{"formula": "amorphous indium zinc oxide with an atomic In:Zn ratio of 1:5", "case": "Zn atom (bonded to 4 O; 3.97 Å from the defect) at an O vacancy holding one H (charge +1; as H on metal; the missing O was bonded to 4 Zn; nearest metals Zn at 1.9 Å, Zn at 1.9 Å, Zn at 2.1 Å, Zn at 2.6 Å and Zn at 3.2 Å)", "xc": "r2SCAN meta-GGA", "remark": "not checked against measurements; a learned potential made the glass; without the cell's charged background, about 0.2 eV higher per unit of positive charge; with the core hole its sign may differ", "initial-state Zn 1s binding-energy shift (relative to its element's mean in the defect-free film) [eV]": 0.03, "initial-state Zn 1s binding-energy shift (relative to the same atom without the defect) [eV]": 0.05}